According to PBEsol, substitutional Ru on Al sites at the RuAl(110)/3C-SiC(111) interface (Si-terminated SiC) (1 antisite/1.64 nm², 13:20 surface-cell match, twist angle 16.1°, strain in SiC of 0.8% and -1.3%) (remark: the same calculation in r2SCAN missed its lab check; an idealized interface, with no sites tried inside the SiC) has a change in work of separation per antisite atom from the Rice–Wang model, antisite on the RuAl fracture surface, negative for embrittlement of 0.75 eV.
At the optB88-vdW//rev-vdW-DF2 level, Ir(acetylacetonato)3 on (111)-oriented Ir with predeposited B at an areal density of 23.6 atoms/nm² (1.61 nm² cell, acac: acetylacetonate) (remark: the same calculation in rev-vdW-DF2 missed its lab check on clean surfaces; the search may have missed a lower arrangement of the layer) shows a ΔE_ads (negative for stable adsorption) of -1.85 eV and a change in adsorption energy relative to the clean surface (positive = weaker binding) of 0.37 eV.